Simulation summary

La2Ni2Cu3 (space group C2/m, no. 12); r2SCAN meta-GGA; formation energy: -0.19 eV atom⁻¹
SrMnIrGe2 (space group I-4m2, no. 119); r2SCAN meta-GGA; formation energy: -0.60 eV atom⁻¹
Ba2Zn2Si3 (space group Cmcm, no. 63); r2SCAN meta-GGA; formation energy: -0.32 eV atom⁻¹
NaEuMo2O8 (space group I-4); r2SCAN meta-GGA; formation energy: -2.48 eV atom⁻¹
Ba3Mg7Ge4 (space group C2/m, no. 12); r2SCAN meta-GGA; formation energy: -0.42 eV atom⁻¹
C2H6AuO2PS2 (space group P-1, no. 2); r²SCAN+rVV10; formation energy: -0.48 eV atom⁻¹
ZrNiRhAl (space group F-43m, no. 216); r2SCAN meta-GGA; formation energy: -0.79 eV atom⁻¹
MoSb2 (space group Cmc21); r2SCAN meta-GGA; formation energy: 0.08 eV atom⁻¹
Li2Hg(HF2)F4 (space group C2/m, no. 12); r2SCAN meta-GGA; formation energy: -2.13 eV atom⁻¹
Sc5Ag (space group Cm, no. 8); r2SCAN meta-GGA; formation energy: -0.03 eV atom⁻¹
CrAm2O4 (space group I4/mmm); r²SCAN+U; formation energy: -2.93 eV atom⁻¹
Ti4TaNb (space group P-1, no. 2); r2SCAN meta-GGA; formation energy: 0.08 eV atom⁻¹
La5Au2Si2 (space group Cmce, no. 64); r2SCAN meta-GGA; formation energy: -0.76 eV atom⁻¹
ScOsH5 (space group Cmcm); r2SCAN meta-GGA; formation energy: -0.37 eV atom⁻¹
Ba3Ta2S7 (space group I4/mmm, no. 139); r²SCAN+rVV10; formation energy: -1.86 eV atom⁻¹
TbErI6 (space group C2, no. 5); r²SCAN+rVV10; formation energy: -1.61 eV atom⁻¹